DFT results

Q: What does PBEsol give for B3CY2 (Imm2) (remark: doubtful: the cell and its end members may not have kept one structure)?
A: The formation energy referenced to the P6/mmm phases of YB2 and YC2 is -90.09 meV per atom.